First-principles data

Q: What does HSE give for a titanium substitutional on zirconium complexed with a lanthanum substitutional on zirconium in monoclinic ZrO2 (charge 0, spin 1/2, about C1 symmetry, nucleus: Zr with 7 O at 2.01 to 2.35 Å, 2.16 Å from the atom with the most spin) (remark: a lower, rearranged state exists; the isotropic part is numerically unsure by about 3 MHz; the isotropic part lacks core polarization)?
A: The ⁹¹Zr hyperfine interaction tensor eigenvalue closest to zero is 5.44 MHz, the ⁹¹Zr principal hyperfine coupling constant of intermediate magnitude is 7.69 MHz and the ⁹¹Zr hyperfine interaction tensor eigenvalue of greatest magnitude is 8.29 MHz.